Simulation summary

According to PBEsol, La2PbGe2 [P4/mbm] has a density of states within about 0.4 eV of the Fermi energy of 0.441 states/eV per atom.